{"formula": "triclinic Ag8Cd15Ga8SnS32 (11-1)", "sg": "P1, triclinic", "xc": "DFT-r2SCAN", "specific surface energy [J/m^2]": 0.4}
{"formula": "Ga3(BN4O12)(NO2)4(NO3)12", "sg": "I-4", "xc": "HSE06+D3", "calculated bandgap energy [eV]": 3.9}
{"formula": "orthorhombic Ca4Ag3Zn", "sg": "Pmm2, orthorhombic", "xc": "r²SCAN+rVV10", "bulk modulus [GPa]": 39}
{"formula": "tetragonal MgZnSnO4", "sg": "P4_122, tetragonal", "xc": "the study of doping limits (r²SCAN, against HSE06's band edges)", "p-type doping limit relative to the valence band maximum [eV]": 1.61, "n-type doping limit (E_CBM − EF) [eV]": -0.27, "lower of the n-type and p-type doping limits [eV]": -0.27}